Simulation summary

optB86b-vdW predicts that BiRuIrTeSeS [P2_1] has a net spin moment of 0.00 μ_B/atom.
DFT-r2SCAN predicts that Mg4Cu4Sn3Ge [P-43m] has a spectral width of the transparent region above the lowest plasmon frequency of 0.00 eV, a hyperbolic window width ΔE of 0.00 eV, a C* of 46, a L* colour parameter of 55, a colour coordinate a* of 36 and a b* of -29.